Simulation summary

Crystal, Method, Atomic volume [Å³/atom]
rock-salt HfC, GGA-PBE, 12